DFT results

formula; case; theory; remark; result
amorphous In-Ga-Zn oxide (In:Ga:Zn = 1:4:1); "Ga atom (neighbours O at 1.80, 1.80, 1.89 and 1.89 Å; nearest metal Ga at 3.06 Å; 4.73 Å from the defect) at an O vacancy (charge +1; the missing O was bonded to 1 In, 1 Ga and 1 Zn; nearest metals In at 2.0 Å, Ga at 2.1 Å, Zn at 2.2 Å, Ga at 3.3 Å and Ga at 3.7 Å)"; HSE06 on r²SCAN geometries; "not checked against measurements; a learned potential made the glass; this method's Ga and In couplings were 30 to 70% too small in two measured radicals; the isotropic part lacks core polarization; this form is never the stable one in HSE06"; "A_iso(⁶⁹Ga) 52.8 MHz; principal value of A(⁶⁹Ga) with the smallest magnitude 50.4 MHz; intermediate-magnitude principal value of the ⁶⁹Ga hyperfine tensor 50.6 MHz; principal ⁶⁹Ga HFCC (largest in magnitude) 57.3 MHz"
0.25 ML O(hcp)-(2×2)/Ru(0001) + 11.9 F(ads) per nm²; reaction HF(g) → F(surface) + 1/2 H2(g), 1.01 nm² surface cell; RPBE//r²SCAN+rVV10; "r2SCAN+rVV10 missed its lab check; a rebuilt layer, which a real surface needn't reach"; average ΔE of reaction over the coverage range from zero to the present coverage 0.42 eV
(0001) surface of β-Si3N4 bearing 6.0 NH2 and 6.0 NH per square nanometer; band of the N-H stretch of weakly hydrogen-bonded NH bonded to two Si (one mode per cell) at the reacting site before the step N-H* + SiMe2(NMe2)2 → N-SiMe2(NMe2)* + HNMe2, cell area 1.5 nm²; DFT (PBEsol); -; mean bond distance of the stretching bonds 1.040 Å
amorphous InGaZnO4; "O atom (of a hydroxyl; neighbours Ga at 1.91 Å (which has 5 O), In at 2.27 Å (6 O), In at 2.57 Å (6 O); H at 0.982 Å; 0.98 Å from the defect) at interstitial H (charge +1; as a hydroxyl; nearest metals Ga at 2.4 Å, In at 2.5 Å, In at 2.7 Å, In at 2.9 Å and In at 3.0 Å), 1 eV broadening, energy scale calibrated to ZnO's measured peak"; LAK with a full core hole on r²SCAN geometries; "such values missed their lab check; a learned potential made the glass"; "O K-edge absorption onset at a cross section of 0.25 Mb 533.38 eV; center of mass of the O K-edge XAS spectrum between 528 and 548 eV 539.53 eV; energy of the 1st of 4 peaks in the oxygen K-edge X-ray absorption spectrum 536.0 eV; E_peak (O K-edge XAS, 2nd of 4 peaks) 539.0 eV; photon energy at the 3rd of 4 O K-edge absorption maxima 542.4 eV; energy position of peak 4 of 4 in the O K-edge X-ray absorption near-edge structure 544.0 eV"
the gas-phase ion-pair formation e⁻ + Al(OMe)3 → Al(OMe)2⁺ + OCH3⁻ + e⁻; -; ωB97M-V//ωB97X-D3(BJ); not checked against measurements; thermochemical threshold E_th(0 K) 10.17 eV
gaseous TaPhF4; name: tetrafluoro(phenyl)tantalum; ωB97M-V without VV10//ωB97X-D3(BJ); -; net dipole moment 2.94 D
gadolinium and tantalum co-doped Hf0.5Zr0.5O2, antipolar orthorhombic phase (Pbca), at 6.25% and 6.25% of cation sites, respectively; unstressed, disorder represented by a single Hf14Zr14Gd2Ta2O64 quasirandom cell; r2SCAN meta-GGA; not checked against measurements; E − E_Pca2_1 -13.0 meV per formula unit
non-crystalline In–Ga–Zn oxide with [In]:[Ga]:[Zn] = 4:1:1; In atom (bonded to 5 O at 2.04 to 2.36 Å), quenched sample no. 3, free of defects; r2SCAN meta-GGA; "such values missed their lab check, which had only other elements; a learned potential made the glass"; "¹¹⁵In quadrupolar coupling constant C_Q -290 MHz; asymmetry parameter of the nuclear quadrupole interaction 0.74"